First-principles data

We ran r²SCAN on Cl trapped at a vacancy of N in HfN in Fm-3m (Cl next to 6 Hf and 12 N) and found that its shortest Cl-Hf interatomic distance is 2.48 angstrom, its shortest Cl-N interatomic distance is 3.19 angstrom and its distance from Cl to the nearest ideal N lattice site (vacant) is 0.00 angstrom.